r²SCAN+rVV10 predicts that Ti₂InN(0001) deposited on YIr₂(111) has a work of separation of 4.23 J/m², a shortest distance across of 2.58 Å and a contact potential of 1.35 eV.

r²SCAN+rVV10 gives Fd-3m Si(110) on R3c BiAlO3(11-20) a shortest distance across of 1.67 Å and an interface dipole of 0.446 eV.

r²SCAN+rVV10 gives lanthanum hexaboride (111) deposited on gallium arsenate (0001) (remark: this method failed a lab check: work of separation) a work of separation of 1.39 J/m².

r2SCAN meta-GGA gives rhombohedral CaCdC₂O₆ [R3̄, no. 148] a bulk modulus of 94 GPa.

r²SCAN+rVV10 predicts that Co₂MnSi(211) deposited on KLaTe₂(0001) has a shortest distance across of 2.82 Å and an interface dipole of 3.04 eV.

r²SCAN+rVV10 gives strontium orthotitanate (001) deposited on KLaO₂(101̄4) a work of separation of 1.46 J/m², a shortest distance across of 2.43 Å and an interface dipole of -0.126 eV.

r²SCAN+rVV10 with HSE06 band edges gives a tantalum disilicide (0001)/hexagonal cadmium selenide (101̄0) Schottky contact (remark: this method failed a lab check: a barrier's change between two metals on one substrate) an electron barrier of 0.116 eV and a hole barrier of 1.34 eV.

r²SCAN+rVV10 with HSE06 band edges predicts that barium magnesium tungstate (110)/copper indium diselenide (110) has a valence offset (film less substrate) of -2.51 eV and a conduction offset (film less substrate) of 1.03 eV.

r²SCAN+rVV10 gives terbium oxytelluride (101) deposited on molybdenum diselenide (0001), fit 2 a work of separation of 0.524 J/m², a shortest distance across of 3.06 Å and an interface dipole of -1.03 eV.

r²SCAN+rVV10 gives potassium iodide (110) deposited on tungsten diselenide (0001), fit 2 a work of separation of 0.206 J/m², a shortest distance across of 3.50 Å and an interface dipole of -0.0621 eV.

r²SCAN+rVV10 gives titanium nitride (001) in contact with Al-terminated titanium aluminum carbide 312 (0001) a work of separation of 1.52 J/m², a work of adhesion (at most twice the metal's surface energy) of 1.52 J/m², a contact angle of 98.3 degrees and a spacing of 2.17 Å.

r2SCAN meta-GGA predicts that antiperovskite InSc₃N has a calculated band gap of 0.00 eV.